DFT results

Formula	System	Functional	Remark	Length of the shortest titanium–silicon bond [Å]	Ti-Si bond length (max) [Å]	Ti–F(ads) bond length [Å]	Ti–C(ads) bond length [Å]
TiSi₂(001) (Strukturbericht C54, clean surface)	surface Ti atom (bonded to 7 Si, and to F and C of the adsorbate; level with the adsorbate-free surface's top heavy atom; one of 2 alike) beside intact adsorbed CF2, surface coverage 0.64 nm⁻²	r2SCAN+rVV10	the thin slab distorts; the surface is metastable, as it has a lower form; at best metastable, as a reacted form is lower	2.54	2.82	2.39	2.72